Crystal, Symmetry, Case, Functional, Remark, Result
β-zirconium molybdate, -, -3% biaxial strain parallel to (010), DFT (PBE), doubtful, energy relative to the unstrained cell 11.38 meV/atom
Cd3SeTe2, #44, "+2.4% shear, axes [010] and [100]", PET-MAD-S 1.6+D3(BJ) (machine-learned potential), -, energy relative to the unstrained cell 0.394 meV/atom; shear stress 0.168 GPa
HfCo2Si, #123, +0.5% [110] uniaxial strain, CHGNet 0.3.0 (machine-learned potential), doubtful: it relaxed to a cell whose proportions differ from the given one's by over 8%, "energy relative to the unstrained cell 0.114 meV/atom; uniaxial stress, positive in tension 0.552 GPa"
SnGe2Te3, #164, +1% biaxial strain parallel to (0001), PET-OMat-S (machine-learned potential), -, "energy relative to the unstrained cell 1.027 meV/atom; mean in-plane stress, positive in tension 0.565 GPa"